V3Si/Si(001) stack, with Ag segregated at the interface / r²SCAN with HSE06 band edges (remark: this method failed its lab check) / n-type Schottky barrier 0.48 eV / p-type Schottky barrier 0.64 eV
Pd20Te7(01-12) [R-3] contact on BaTiO3(100) [P4mm] / r²SCAN+rVV10 with HSE06 band edges (remark: this method failed a lab check: a barrier's change between two metals on one substrate) / n-type Schottky barrier 0.36 eV / p-type Schottky barrier 2.92 eV
I4/mcm Ta5Si3(211) on R-3m MgB9N(10-11) / r²SCAN+rVV10 with HSE06 band edges (remark: this method failed a lab check: a barrier's change between two metals on one substrate) / n-type Schottky barrier 0.91 eV / p-type Schottky barrier 1.44 eV
YB12/AlP(001) stack / r²SCAN with HSE06 band edges (remark: this method failed its lab check) / n-type Schottky barrier 0.53 eV / p-type Schottky barrier 1.72 eV
WN on Si(001) / r²SCAN with HSE06 band edges (remark: this method failed its lab check) / n-type Schottky barrier 0.76 eV / p-type Schottky barrier 0.36 eV
Lu3Si5 on Si(111), with segregated As / r²SCAN with HSE06 band edges (remark: this method failed its lab check) / n-type Schottky barrier 0.15 eV / p-type Schottky barrier 0.97 eV
NbGa3(112) [I4/mmm] contact on NdN(100) [Fm-3m] / r²SCAN+rVV10 with HSE06 band edges (remark: this method failed a lab check: a barrier's change between two metals on one substrate; 4f levels left out) / n-type Schottky barrier -0.47 eV / p-type Schottky barrier 0.96 eV
MnBi(10-11) [P6_3/mmc] contact on BeO(11-20) [P6_3mc] / r²SCAN+rVV10 with HSE06 band edges (remark: this method failed a lab check: a barrier's change between two metals on one substrate) / n-type Schottky barrier 4.10 eV / p-type Schottky barrier 5.49 eV